Calculated properties

* amorphous SiO2 with a surface OH concentration of 4.1 × 10¹⁴ cm⁻², etch step (*O)3Si(OH) + H2O(g) + NH3(g) → (*O)2Si(OH)2 + *OH + NH3(g) (H2O breaking the Si-O back bond, with NH3 as the proton's relay), Si site, reactant r(Si-O) = 1.59, 1.62, 1.64, 1.65 Å, rupture of the 1.62 Å bond, A_cell = 1.45 nm²: rev-vdW-DF2//r2SCAN+rVV10 (remark: not checked against measurements; one patch of a glass that a learned potential made; one site of one small amorphous model; the surface is metastable, as it has a lower form) coadsorption energy E_coads of both reactant molecules (negative = bound) -1.57 eV, net energy change from isolated reactants to isolated products 0.18 eV, reaction energy from separated reactants to separated products at the most favorable site found -1.22 eV, reaction energy from separated reactants to adsorbed products -0.63 eV